compound & symmetry & method & remark & highest zone-center phonon frequency [cm-1] \\
\hline
ZrCl4 & P2/c, No. 13 & r2SCAN+rVV10 & without LO-TO splitting & 405 \\
BaLaAuSe3 & Cmcm, No. 63 & r2SCAN+rVV10 & without LO-TO splitting & 173 \\
MoN2F5 & Immm, No. 71 & r2SCAN+U+rVV10 & without LO-TO splitting & 2413 \\
Rb2KVF6 & C2/m, No. 12 & r2SCAN+U & has imaginary modes; without LO-TO splitting & 532 \\
BiScO3 & C2/m, No. 12 & DFT-r2SCAN & has imaginary modes; without LO-TO splitting & 562 \\
CdC2O4·3H2O & P-1 & r2SCAN+rVV10 & without LO-TO splitting & 3668 \\
Y3PO3 & C2/m, No. 12 & DFT-r2SCAN & without LO-TO splitting & 580 \\
TiRuRhAl & F-43m, No. 216 & DFT-r2SCAN & without LO-TO splitting & 324 \\
NbOCl3 & P-421m, No. 113 & r2SCAN+rVV10 & without LO-TO splitting & 649 \\
Sr2CrN3 & P-1, No. 2 & DFT-r2SCAN & without LO-TO splitting & 880 \\
Mn2VSbO6 & P21/c, No. 14 & r2SCAN+U & without LO-TO splitting & 719 \\
BaCaMnSe3 & Cmcm & r2SCAN+rVV10 & without LO-TO splitting & 258 \\
LiZnBO3 & P-1 & DFT-r2SCAN & has imaginary modes; without LO-TO splitting & 1332 \\
ordered GaSb0.25As0.75 & P-43m, No. 215 & r2SCAN+rVV10 & without LO-TO splitting & 256 \\
ZnS2O6·6H2O & P-1, No. 2 & r2SCAN+rVV10 & without LO-TO splitting & 3649 \\
Sr3P4O13 & P-1 & DFT-r2SCAN & without LO-TO splitting & 1248 \\
Sr4Zn3F14 & P-62m, No. 189 & DFT-r2SCAN & has imaginary modes; without LO-TO splitting & 491 \\
GeNF & Cmc21, No. 36 & r2SCAN+rVV10 & without LO-TO splitting & 899 \\
V3Te4 & C2/m & DFT-r2SCAN & has imaginary modes; without LO-TO splitting & 229 \\
Ag2SiS3 & Cmc21, No. 36 & DFT-r2SCAN & without LO-TO splitting & 570 \\
Ba2VO3(PO4) & Cm & DFT-r2SCAN & has imaginary modes; without LO-TO splitting & 1066 \\
CsLu2Cu3Se5 & Cmcm, No. 63 & DFT-r2SCAN & has imaginary modes; without LO-TO splitting & 231 \\
KNaGdTaO5 & P4/nmm, No. 129 & DFT-r2SCAN & without LO-TO splitting & 820 \\